Simulation summary

When SrMg2N2 in P-3m1, trigonal (+1.6% biaxial strain in the (0001) plane) is calculated with GW (G0W0 from PBEsol), the calculated band-gap energy is 2.67 eV.
We ran HSE06@PBE on SrLiP in P6_3/mmc, hexagonal and found that its calculated minimum direct band gap is 2.269 eV.